At the DFT-r2SCAN level, Eu2TeF2 (space group I4/mmm, No. 139) shows a heat of formation of -3.24 eV atom⁻¹.